Computed values

amorphous SiO2 with 4.1 OH per nm², band of the C-C stretch of CH bonded to two C and Ru (the lower in wavenumber of 2 such; one mode per cell) at the reacting site before the step O-H* + O-Ru(C5H5)* → (O)2Ru* + CpH (earlier: RuCp2 binds at O-H and loses Cp as CpH), 1.5 nm² cell; rev-vdW-DF2 (remark: not checked against measurements; one small patch, and a learned potential made the glass); infrared intensity (per cell, field normal to the surface): 0.4 km/mol